Task: estimate the PBE0-D3(BJ)//ωB97X-D3(BJ) result for the gas-phase dissociation SiH2Ph → SiHPh + H (remark: not checked against measurements).
Answer: BDE(0 K) 2.87 eV

Q: What does DFT-HSE06 give for a regular Si-Si bond with added F near the interface of SiO2 on Si(001) (model 3) (1.6 Å into the Si from interface 1) (remark: one site in one model; the passivant doesn't stay bonded at the defect; the defect moves or rebonds away from this site)?
A: The integrated spin density in charge state 0 is 1 Bohr magnetons, the nearest-neighbour distance of the F atom (F–Si), q = 0 is 1.592 Å, the IAO atomic charge of F for the defect in charge state 0 is -0.54 e and the peak single-atom spin from Hirshfeld population analysis, on Si, in the 0 charge state is 0.54 Bohr magnetons.

Q: What does PBE0-D3(BJ)/SMD//B3LYP-D4 with 12 explicit outer waters give for the aqueous-phase conversion of [PdCl(H₂O)₃]⁺ to [PdCl(OH)(H₂O)₂] with release of H⁺ (remark: the same calculation in ωB97M-V/SMD missed its lab check; the method's mean absolute error on like measurements is 2.2 log units)?
A: The dissociation constant (pKa, 25 °C) is 2.8.

Task: estimate the DFT-HSE06 result for Cd on Ga's site next to a vacancy of N in wurtzite GaN (P63mc) (net spin 0 μB at charge +2 and 1 μB at charge +1) (remark: one charge is never the lowest (negative U); such values missed their lab check).
Answer: PL band width W(0 K) for electron capture by the +2 state 0.39 eV

Q: What does RPBE//rev-vdW-DF2 give for cleavage of chlorine from surface-bound SiCl₂I, with SiClI and Cl both staying adsorbed, on CoSi₂(111) terminated by silicon (remark: not checked against measurements)?
A: The reaction energy with each species adsorbed separately is 0.02 eV.

Q: What does DFT (LDA) give for polar orthorhombic (Pca21) HfO₂ with In on 6.25% of the cation sites and compensating vacancies on 1.56% of the O sites ((001) film, equibiaxial strain 0%, one SQS realization, cell contents Hf₃₀In₂O₆₃) (remark: not checked against measurements)?
A: The lattice constant a is 5.184 Å, the unit-cell dimension along the b axis is 4.987 Å and the unit-cell edge c is 5.017 Å.

Task: estimate the DFT-HSE06 result for La on the Hf site of an amorphous HfO₂ film stacked between Ru(0001) electrodes (at interface 1, 2.6 Å away from the last atomic plane of the electrode, bonded to 5×O and 3×Ru, 10.5×10¹³ cm⁻²) (remark: one site in one model; includes a wider rearrangement of the stack; run without spin; only its sign was checked against measurements).
Answer: electron injection barrier shift (positive = EWF increase) 0.41 eV

Task: estimate the DFT-r2SCAN result for the niobium antimonide Nb₅Sb₄ (I4/m) (r²SCAN geometry).
Answer: ballistic-limit conductance per cross-sectional area, current crossing the (001) plane 0.339 ×10¹⁵ S/m², ballistic-limit conductance per cross-sectional area, current crossing the (100) plane 0.288 ×10¹⁵ S/m², ballistic-limit conductance per cross-sectional area, current crossing the (110) plane 0.262 ×10¹⁵ S/m², ballistic-limit conductance per cross-sectional area, current crossing the (101) plane 0.334 ×10¹⁵ S/m² and ballistic-limit conductance per cross-sectional area, current crossing the (111) plane 0.330 ×10¹⁵ S/m²

Task: estimate the DFT-r2SCAN result for an O atom (bonded to 3 In and 1 Zn; 3.85 Å from the defect) at an O vacancy (charge 0; the missing O was bonded to 2 In, 1 Ga and 1 Zn; nearest metals Ga at 1.6 Å, Zn at 1.7 Å, In at 2.5 Å, In at 3.2 Å and Ga at 3.8 Å) in amorphous InGaZnO4 of low density (5.24 g/cm³) (remark: not checked against measurements; a learned potential made the glass; with the core hole its sign may differ).
Answer: O 1s binding energy shift without final-state effects, relative to the O average in the defect-free film 0.14 eV and initial-state chemical shift of the O 1s XPS binding energy from the same atom's defect-free value -0.09 eV

Task: estimate the scalar-relativistic ωB97M-V result for the K–Sr pair (neutral atoms, isolated) (vs. Ecm, classical scattering on the repulsive part of V(r), lowest state found) (remark: not checked against measurements).
Answer: momentum-transfer cross section at 100 eV 4.57 Å², momentum-transfer cross section at 300 eV 2.59 Å², momentum-transfer cross section at 1000 eV 1.24 Å² and momentum-transfer cross section at 3000 eV 0.592 Å²

Task: estimate the HSE06 (partly with r²SCAN force constants) + T-matrix and Boltzmann transport result for Zr on Ge's site in diamond-cubic Ge (Fd-3m) (neutral, Zr relaxed off the site) (remark: the same calculation in r2SCAN missed its lab check; from a small supercell, whose images affect the defect strongly).
Answer: defect concentration for a 10% reduction in lattice thermal conductivity at room temperature 4.7e+18 cm^-3 and defect concentration for a 50% reduction in lattice thermal conductivity at room temperature 8.1e+19 cm^-3

Task: estimate the optB88-vdW//rev-vdW-DF2 result for the reaction CH2CHCH2* → CH2CCH2* + H* on Si-terminated MnP-type RhSi(011) (axes b < a < c) (remark: the same calculation in rev-vdW-DF2 missed its lab check).
Answer: forward barrier Ea,fwd, referenced to the adsorbed reactant 1.40 eV